Se–Pt pair (neutral atoms, isolated), state: lowest found, energy reference: free atoms by scalar-relativistic LDA (remark: not checked against measurements) -> pair interaction energy at an interatomic distance of 0.35 Å 9055.2 eV, pair interaction energy at an interatomic distance of 0.4 Å 6216.3 eV, pair interaction energy at an interatomic distance of 0.45 Å 4385.0 eV, pair interaction energy at an interatomic distance of 0.5 Å 3125.8 eV, pair interaction energy at an interatomic distance of 0.6 Å 1635.8 eV, pair interaction energy at an interatomic distance of 0.7 Å 920.6 eV
S–Ni pair (neutral atoms, isolated), state: lowest found, energy reference: free atoms by scalar-relativistic PBE0 (remark: not checked against measurements) -> pair interaction energy at an interatomic distance of 1.1 Å 32.45 eV, pair interaction energy at an interatomic distance of 1.2 Å 19.04 eV, pair interaction energy at an interatomic distance of 1.3 Å 10.38 eV, pair interaction energy at an interatomic distance of 1.4 Å 4.722 eV, pair interaction energy at an interatomic distance of 1.5 Å 1.092 eV, pair interaction energy at an interatomic distance of 1.6 Å -1.155 eV
He–Rb pair (neutral atoms, isolated), state: lowest found, energy reference: free atoms by scalar-relativistic r2SCAN (remark: not checked against measurements) -> pair interaction energy at an interatomic distance of 0.07 Å 8899.1 eV, pair interaction energy at an interatomic distance of 0.1 Å 5216.8 eV, pair interaction energy at an interatomic distance of 0.125 Å 3630.1 eV, pair interaction energy at an interatomic distance of 0.15 Å 2635.9 eV, pair interaction energy at an interatomic distance of 0.2 Å 1517.6 eV, pair interaction energy at an interatomic distance of 0.25 Å 961.2 eV
Sn–Ta pair (neutral atoms, isolated), state: lowest found, energy reference: free atoms by scalar-relativistic Hartree-Fock (remark: not checked against measurements) -> pair interaction energy at an interatomic distance of 0.9 Å 444.2 eV, pair interaction energy at an interatomic distance of 1 Å 282.6 eV
an isolated pair of neutral Sc and Y atoms, lowest electronic state found, relative to the separate atoms by scalar-relativistic LDA (remark: not checked against measurements) -> pair interaction energy at an interatomic distance of 0.6 Å 827.6 eV, pair interaction energy at an interatomic distance of 0.7 Å 505.4 eV, pair interaction energy at an interatomic distance of 0.8 Å 314.7 eV, pair interaction energy at an interatomic distance of 0.9 Å 195.9 eV, pair interaction energy at an interatomic distance of 1 Å 125.9 eV, pair interaction energy at an interatomic distance of 1.1 Å 81.51 eV
Tc–Rh pair (neutral atoms, isolated), state: lowest found, energy reference: free atoms by scalar-relativistic PBE0 (remark: not checked against measurements) -> pair interaction energy at an interatomic distance of 0.3 Å 11331.9 eV, pair interaction energy at an interatomic distance of 0.35 Å 7787.2 eV, pair interaction energy at an interatomic distance of 0.4 Å 5386.4 eV, pair interaction energy at an interatomic distance of 0.45 Å 3803.8 eV, pair interaction energy at an interatomic distance of 0.5 Å 2778.3 eV, pair interaction energy at an interatomic distance of 0.6 Å 1582.8 eV
Cu–Mo pair (neutral atoms, isolated), state: lowest found, energy reference: free atoms by scalar-relativistic LDA (remark: not checked against measurements) -> pair interaction energy at an interatomic distance of 1.3 Å 27.24 eV, pair interaction energy at an interatomic distance of 1.4 Å 16.49 eV, pair interaction energy at an interatomic distance of 1.5 Å 9.501 eV, pair interaction energy at an interatomic distance of 1.6 Å 5.012 eV, pair interaction energy at an interatomic distance of 1.8 Å 0.249 eV, pair interaction energy at an interatomic distance of 2 Å -1.671 eV
Na–Kr pair (neutral atoms, isolated), state: lowest found, energy reference: free atoms by scalar-relativistic ωB97M-V (remark: not checked against measurements) -> pair interaction energy at an interatomic distance of 0.5 Å 831.9 eV, pair interaction energy at an interatomic distance of 0.6 Å 489.9 eV, pair interaction energy at an interatomic distance of 0.7 Å 289.5 eV, pair interaction energy at an interatomic distance of 0.8 Å 176.3 eV, pair interaction energy at an interatomic distance of 0.9 Å 113.0 eV, pair interaction energy at an interatomic distance of 1 Å 76.34 eV
N–Zn pair (neutral atoms, isolated), state: lowest found, energy reference: free atoms by scalar-relativistic PBE0 (remark: not checked against measurements) -> pair interaction energy at an interatomic distance of 0.4 Å 841.0 eV, pair interaction energy at an interatomic distance of 0.45 Å 588.0 eV, pair interaction energy at an interatomic distance of 0.5 Å 417.8 eV, pair interaction energy at an interatomic distance of 0.6 Å 223.7 eV, pair interaction energy at an interatomic distance of 0.7 Å 128.4 eV, pair interaction energy at an interatomic distance of 0.8 Å 77.41 eV
an isolated pair of neutral He and Cd atoms, lowest electronic state found, relative to the separate atoms by scalar-relativistic ωB97M-V (remark: not checked against measurements) -> pair interaction energy at an interatomic distance of 0.07 Å 11192.5 eV, pair interaction energy at an interatomic distance of 0.1 Å 6494.6 eV, pair interaction energy at an interatomic distance of 0.125 Å 4480.3 eV, pair interaction energy at an interatomic distance of 0.15 Å 3254.8 eV, pair interaction energy at an interatomic distance of 0.2 Å 1927.3 eV, pair interaction energy at an interatomic distance of 0.25 Å 1253.6 eV
Mo–Hf pair (neutral atoms, isolated), state: lowest found, energy reference: free atoms by scalar-relativistic r2SCAN (remark: not checked against measurements; lacks spin-orbit coupling, which matters here) -> pair interaction energy at an interatomic distance of 1.1 Å 124.9 eV, pair interaction energy at an interatomic distance of 1.2 Å 74.93 eV, pair interaction energy at an interatomic distance of 1.3 Å 44.31 eV, pair interaction energy at an interatomic distance of 1.4 Å 25.42 eV, pair interaction energy at an interatomic distance of 1.5 Å 13.87 eV, pair interaction energy at an interatomic distance of 1.6 Å 6.995 eV
an isolated pair of neutral Ni and Mo atoms, lowest electronic state found, relative to the separate atoms by scalar-relativistic MP2 (remark: not checked against measurements) -> pair interaction energy at an interatomic distance of 0.7 Å 542.9 eV, pair interaction energy at an interatomic distance of 0.8 Å 304.7 eV, pair interaction energy at an interatomic distance of 2.2 Å -1.090 eV